We ran MACE-MPA-0 (machine-learned potential) on the yttrium silver silicide Y2AgSi (space group Amm2, #38) (remark: without LO-TO splitting) and found that its highest Γ-point phonon frequency is 213 cm-1.
We ran SCAN+rVV10 on Sc3CoAl3Ge2 (space group P-62m) and found that its D(E) averaged from about 0.2 eV below to about 0.2 eV above E_F is 0.284 states/eV per atom.
We ran HSE06 hybrid DFT on Y2Zr3Zn2 intermetallic (space group R3m, #160) (on the lattice of La2Zr3Zn2) (remark: doubtful: the average over energy may be far from the value at the Fermi level itself, and can even change the other way) and found that its D(E) averaged from about 0.2 eV below to about 0.2 eV above E_F is 0.471 states/eV per atom.
We ran HSE06 hybrid DFT on Ti2AgAl3 intermetallic (space group P3m1, #156) and found that its D(E) averaged from about 0.2 eV below to about 0.2 eV above E_F is 0.430 states/eV per atom.